First-principles data

formula & space group & method & result \\
\hline
BiAsTeSe2 & R3m, rhombohedral & r²SCAN+rVV10 & electron band mass 0.14 m_0 \\
RaNiIO6 & P312, trigonal & r²SCAN & computed smallest direct gap 0.78 eV; computed band gap in the presence of spin-orbit coupling 0.66 eV \\
Mg3Ag4Sn2 & C2/m, monoclinic & r²SCAN & partial DOS of Ag 4d states at EF per eV and Ag atom 0.038; partial DOS of Sn 5s states at EF per eV and Sn atom 0.048; partial DOS of Sn 5p states at EF per eV and Sn atom 0.42 \\
Sc3RuPd2 & P4/mmm, tetragonal & r²SCAN & ε2^inter(0.5 eV) 54; ε2^inter(0.75 eV) 35; ε2^inter(1 eV) 25; ε2^inter(1.25 eV) 22; ε2^inter(1.5 eV) 14; ε2^inter(2 eV) 11 \\
Sr2MgPd3Al4 & P-4m2, tetragonal & r²SCAN & hyperbolic bandwidth 0.00 eV; interband ε2 averaged over 800–2500 nm 34 \\
Hf3As & C2/c & r²SCAN & formation energy -0.7 eV atom⁻¹ \\
RhBe & Pm-3m, cubic & r²SCAN & optical absorption per unit volume of a small spherical particle in water between 400 and 700 nm 27 μm²/μm³; optical absorption per unit volume of a small spherical particle in water between 700 and 1350 nm 1.8 μm²/μm³ \\
AgZnAl14 & Amm2, orthorhombic & r²SCAN & ε2^inter(0.5 eV) 215; ε2^inter(0.75 eV) 164; ε2^inter(1 eV) 111; ε2^inter(1.25 eV) 72; ε2^inter(1.5 eV) 56; ε2^inter(2 eV) 27 \\
Cs3GeAsSe5 & P2_1/c, monoclinic & r²SCAN+rVV10 & effective electron mass in the b direction 1.3 m_0; effective mass of electrons at an angle of 6° to the normal of the ab plane 1.7 m_0; electron effective mass at 6° from the a axis 2.0 m_0 \\
BiSc(PO4)2 & P-3m1, trigonal & r²SCAN & band gap pressure coefficient 52.9 meV/GPa; computed ∂Eg/∂(ln V) -6.54 eV; computed aV (lowest direct gap) -7.58 eV; bulk modulus under hydrostatic loading 124 GPa \\
Ag3TeS & P-1, triclinic & r²SCAN & 44 component of the elastic stiffness tensor in Voigt notation 8.2 GPa; 55 component of the elastic stiffness tensor in Voigt notation 11.9 GPa; 66 component of the elastic stiffness tensor in Voigt notation 8.5 GPa; 14 component of the elastic stiffness tensor in Voigt notation -1.4 GPa; 15 component of the elastic stiffness tensor in Voigt notation 0.6 GPa; 16 component of the elastic stiffness tensor in Voigt notation 7.3 GPa \\
K2Pd(CO3)2 & C2/m, monoclinic & r²SCAN & mean K Bader volume 19.4 Å³; mean Pd Bader volume 19.0 Å³; mean C Bader volume 3.0 Å³; mean O Bader volume 15.1 Å³ \\
Ag6ZrF12 & R-3, rhombohedral & HSE & computed electronic band gap 0.0 eV \\
KPbPO4 & Pnma, orthorhombic & r²SCAN & P 3p PDOS per atom integrated over occupied states 1.1; mean energy of the filled phosphorus 3p states measured from the valence band edge -4.70 eV; O 2p PDOS per atom integrated over occupied states 5.0; mean energy of the filled oxygen 2p states measured from the valence band edge -2.44 eV \\
RuSi2 & Cmce, orthorhombic & r²SCAN shifted to the HSE06 gap & static index of refraction (electronic only) 4.10; high-frequency dielectric constant ε∞ 16.8; n at 589 nm 5.24; optical anisotropy Δn in the long-wavelength limit 0.134; double refraction for 589 nm light 0.326; photon energy hν at the 1 per micron onset of direct absorption 1.72 eV \\
AgSbO3 & C2/m & r²SCAN & bulk-to-shear modulus ratio 4.09; longitudinal wave speed cL 4.50 km/s; shear wave velocity 1.93 km/s; mean acoustic wave velocity 2.18 km/s; θ_Debye 268 K; theoretical minimum κL 0.79 W m⁻¹ K⁻¹ \\